PtNiCuAl3 in P3m1 was studied in PBEsol, where its V/N equals 13.0 Å3/atom. Ba2CaSe3 in P-3m1 was studied in N12, where its harmonic mean of the directional hole effective masses equals 0.505 m0, its G_VRH equals 23.64 GPa, its Young's modulus (Voigt–Reuss–Hill average) equals 59.41 GPa, its elastic modulus C11 equals 68.07 GPa and its elastic modulus C12 equals 23.76 GPa.